Computed values

* AlLiNaGe (P-3m1), (0001)-oriented surface: DFT (r2SCAN) surface energy γ 0.1 J/m2
* IrTiMnO6 (Pmn21): r²SCAN+U crystallographic density Dx 6.98 g/cc, energy above the lowest-energy combination of other phases 39 meV per atom